{"formula": "monoclinic HfO2(-111) fluorinated to 18.3 F atoms/nm²", "case": "surface Hf atom (bonded to 3 O, 4 F and H; 2.2 Å below the adsorbate-free surface's top heavy atom) beside intact adsorbed Si2H6, surface coverage 0.76 nm⁻²", "xc": "HSE06 ΔSCF on r2SCAN+rVV10 geometries", "remark": "its lab check passed, but had no case like this; the surface is metastable, as it has a lower form; its calibration, in a metal, may not carry over; less sure, as electrons probably drifted into a level that the hole pulls down; less sure for a transition metal in a compound", "Hf 4f7/2 BE (vs. E_vac of the adsorbate-free surface, one-point calibration to experiment) [eV]": 24.87}